crystal & space group & case & theory & result \\
\hline
Sn3Si5 & R3m & on the lattice of Ge3Si5 & DFT-HSE06 & electronic DOS in a window of about ±0.2 eV centered on the Fermi energy 0.161 states/eV per atom \\
tetragonal Cu2Ta & I4/mmm, tetragonal & - & vdW-DF-C09 & electronic DOS in a window of about ±0.2 eV centered on the Fermi energy 0.779 states/eV per atom; average electron speed at the Fermi level 5.520 10⁵ m/s \\